Q: What does DD-PBE0 on HSE06 geometries give for a nearest-neighbor Si_{Ga}–H_{i} pair in zinc-blende gallium(III) phosphide (space group F-43m) (charge +1, spin 1/2, about C3v symmetry, nucleus: Ga with 4 P at 2.35 to 2.36 Å, 5.68 Å from the atom with the most spin, mean of 3 alike) (remark: this charge is never the stable one; the isotropic part lacks core polarization)?
A: The isotropic hf interaction constant a of ⁶⁹Ga is 33.0 MHz and the ⁶⁹Ga anisotropic hyperfine parameter b (A∥ = a + 2b) is 2.24 MHz.

Task: estimate the r²SCAN+rVV10 result for a boron adatom on gold (100) (remark: this method missed its lab check on barriers; the saddle lies beneath the surface).
Answer: adatom migration barrier for hopping in the most favourable direction 0.831 eV

Q: What does DFT (r2SCAN) give for an O atom (bonded to 1 In, 1 Ga and 1 Zn; 3.48 Å from the defect) at an O vacancy with one H 3.7 Å away (charge -1; as H on metal; the missing O was bonded to 1 In and 2 Zn; the metals nearest to the vacant site are In at 1.7 Å, Zn at 1.8 Å, Zn at 1.9 Å, Zn at 2.5 Å and Zn at 3.2 Å) in amorphous InGaZnO4 with a low mass density of 5.24 g cm⁻³ (remark: not checked against measurements; a learned potential made the glass; metals trap two of the electrons, and in HSE06 such forms are almost never as stable as charge +1; without the cell's charged background, about 0.2 eV higher per unit of positive charge; with the core hole its sign may differ)?
A: The O 1s BE shift (initial state only) vs. mean O BE of the defect-free film is -0.47 eV and the initial-state O 1s core-level binding energy shift relative to the same atom in the defect-free structure is 0.03 eV.

Q: What does optB88-vdW on rev-vdW-DF2 geometries give for an ordered monolayer of the sulfonic acid C6H6O3S (R-SO3H → RSO3* + ½ H2, R = phenyl) on (110) face of bare molybdenum (Γ = 4.77 molecules nm⁻², 2/cell) (remark: this kind of calculation missed its lab check; such changes were mostly too negative; noisy by about 0.05 eV)?
A: The work function difference (coated minus uncoated) is -2.84 eV.

Q: What does LAK on r²SCAN geometries give for an In atom (bonded to 6 O at 2.11 to 2.39 Å) in indium gallium oxide (amorphous, 2 In per 1 Ga) (defect-free, melt-quenched sample 8) (remark: such values missed their lab check, which had only other elements; a learned potential made the glass)?
A: The ¹¹⁵In NMR quadrupolar coupling parameter C_Q is -213 MHz.

Task: estimate the HSE06 on r²SCAN geometries result for Nb on Si's site at the C core of the basal 30° Shockley partial in SiC (space group P63mc) (4H polytype, Burgers vector 1/3⟨1-100⟩, line along ⟨11-20⟩, glide plane (0001), core structure: glide set, with its core atoms paired along the line, one defect per 12.3 Å of line) (remark: not checked against measurements).
Answer: thermodynamically stable defect charge state at the core, midgap Fermi level -1 e, ground-state charge of the defect in bulk material away from the dislocation, EF at the middle of the band gap 1 e, Fermi level above the bulk VBM at which the defect at the core changes between charge states +1 and -1 1.49 eV, (+1/0) transition level above the bulk valence band maximum for the defect in bulk material 2.09 eV and (0/-1) transition level above the bulk valence band maximum for the defect in bulk material 2.82 eV

Task: estimate the binary-encounter-Bethe (BEB) theory on G0W0 levels//ωB97X-D3(BJ) result for gaseous InH(NH2)2 (name: diamidohydridoindium) (remark: not checked against measurements).
Answer: total electron-impact ionization cross section at 10 eV 0.182 Å², total electron-impact ionization cross section at 12 eV 0.807 Å², total electron-impact ionization cross section at 15 eV 2.08 Å², total electron-impact ionization cross section at 20 eV 4.28 Å², total electron-impact ionization cross section at 30 eV 7.33 Å² and total electron-impact ionization cross section at 50 eV 10.0 Å²

Task: estimate the DFT (r2SCAN) result for the Pb_{Al} defect in cubic aluminium phosphide (remark: this charge state isn't settled).
Answer: r_min(Pb–P), charge state q = 0 2.63 Å and distance of the Pb atom from the lattice site, charge 0 0.04 Å